Computed values

At the HSE06 level, Sn on Sb's site in GaAlSb2 (P-4m2) (an ordered alloy) (remark: not checked against measurements) shows an upper limit of the stable charge-state range of 0.00 e and a lowest stable charge state of -1 e.